DFT results

crystal & symmetry & theory & result \\
\hline
rhombohedral BaAl2TiO6 & R32 & PBE+U & direction-averaged hole mass m_h (harmonic mean) 1.075 m₀ \\
hexagonal Mg2LaNi6Cu3 & P6_3/mmc & DFT (PBE) & maximum local spin moment 0.000 μ_B \\